First-principles data

Ni3CuAl2 [P4/mmm], (110) surface, 6.1 Å film
functional: HSE06
remark: doubtful: it includes the strain energy of another functional's geometry
surface energy σ: 1.66 J/m2